First-principles data

When a surface Ta atom (bonded to 5 N, and to C of the adsorbate; 0.5 Å below the adsorbate-free surface's top heavy atom; one of 2 alike) beside intact adsorbed pyrrole on clean (100) facet of the cubic polymorph of TaN (distorted structure) (coverage 0.65 per nm²) is calculated with RPBE ΔSCF on r²SCAN+rVV10 geometries (remark: its lab check passed, but had no case like this; the thin slab distorts; the surface is metastable, as it has a lower form; the slab is probably too thin, so it may be 0.4 eV off; its calibration, in a metal, may not carry over), the Ta 4f7/2 binding energy (referenced to the Fermi level, calibrated to one measured line) is 23.58 eV.
We ran r²SCAN ΔSCF on r²SCAN+rVV10 geometries on a surface Ta atom (bonded to 10 Ta, and to As of the adsorbate; level with the adsorbate-free surface's top heavy atom) beside reacted AsH3 (split into As (on Ta) and 3 × H (on Ta)) on bare Ta(110) surface (coverage 0.81 per nm²) (remark: its lab check passed, but had no case like this; other products may be lower) and found that its Ta 4f7/2 binding energy (referenced to the Fermi level, calibrated to one measured line) is 21.82 eV, its XPS chemical shift of Ta 4f7/2 from the substrate component is 0.25 eV, its Ta 4f7/2 XPS shift due to initial-state effects, measured from the substrate's own peak is 0.29 eV and its screening component of the substrate-referenced tantalum 4f7/2 binding-energy shift is -0.04 eV.